Simulation summary

We ran r²SCAN on r²SCAN+rVV10 geometries on a surface Mo atom (bonded to 10 Mo, and to C and W of the adsorbate; level with the adsorbate-free surface's top heavy atom) beside the adsorbed product of the step W(CO)6 → W(CO)5* + CO* on uncovered (110) face of molybdenum (coverage 0.89 per nm²) (remark: the product may have lower forms) and found that its ground-state Bader charge of Mo is 0.19 e and its Q_Bader of Mo (final state, incl. core-hole charge) is -0.28 e.